First-principles data

Calculations on Ni3Pd2CrP3 (Amm2) with rMS-RPBEl yield a mean density of states in a window of roughly ±0.4 eV centred on EF of 0.392 states/eV per atom, a spin polarization near EF of -7.69 %, a highest spin magnetic moment among all atomic sites of 2.249 Bohr magnetons and an energy of mixing ΔE_mix (reference states: PdNiP and CrNiP, both in space group P-62m) of -15.60 meV/atom.

Calculations on AuAgPd2Sc2 (Amm2) with DFT-r2SCAN yield a mean density of states in a window of roughly ±0.4 eV centred on EF of 0.507 states/eV per atom, a maximum zone-centre phonon frequency ω_max of the modelled cell of 241.1 1/cm and an energy of mixing ΔE_mix (reference states: ScPdAg and ScPdAu, both in space group I4mm) of -6.611 meV/atom.

Calculations on RhPd3Ti4La2 (Amm2) with DFT-r2SCAN yield a mean density of states in a window of roughly ±0.4 eV centred on EF of 0.888 states/eV per atom, a maximum zone-centre phonon frequency ω_max of the modelled cell of 293.4 1/cm and an energy of mixing ΔE_mix (reference states: LaTi2Rh2 and LaTi2Pd2, both in space group I4/mmm) of -12.27 meV/atom.

With SG4, we obtain for Ag5Zn3Y2Ba2 (P1) (remark: doubtful: it relaxed to a cell whose proportions differ from the given one's by over 8%) a mean density of states in a window of roughly ±0.4 eV centred on EF of 0.664 states/eV per atom and an energy of mixing ΔE_mix (reference states: BaYZn4 and BaYAg4, both in space group Immm) of -19.93 meV/atom.

Calculations on Zn3Au2Rh (P4/mmm) with vdW-DF-C09 yield a mean density of states in a window of roughly ±0.4 eV centred on EF of 0.267 states/eV per atom.

With DFT-r2SCAN, we obtain for GdIr2Si2 (I4/mmm) (+2% biaxial strain in the (001) plane, other dimensions held) a mean density of states in a window of roughly ±0.4 eV centred on EF of 0.312 states/eV per atom, a maximum zone-centre phonon frequency ω_max of the modelled cell of 451.1 1/cm, a highest spin magnetic moment among all atomic sites of 7.155 Bohr magnetons, an elastic strain energy of 18.74 meV/atom and a mean biaxial stress (tension positive) of 8.585 GPa.

Calculations on IrCoRu2Mo2Si6 (Fmm2) (+3.6% [010]/[001] shear strain) with DFT-r2SCAN yield a mean density of states in a window of roughly ±0.4 eV centred on EF of 0.410 states/eV per atom, an elastic strain energy of 1.999 meV/atom and a shear stress of 1.393 GPa.

Calculations on Pd2In3Mg2Sr (Cm) with optPBE-vdW yield a mean density of states in a window of roughly ±0.4 eV centred on EF of 0.447 states/eV per atom.